Calculated properties

Task: estimate the r2SCAN result for V_O with NH added, near the amorphous HfO2/amorphous In2O3 interface (2.4 Å into the a-In2O3 from interface 1) (remark: one site in one model; shallow levels aren't counted; the passivant doesn't stay bonded at the defect; the defect moves or rebonds away from this site; includes a wider rearrangement of the stack; a more oxidized form may be more stable).
Answer: stable charge with the Fermi level at the VBM of amorphous In2O3 6 e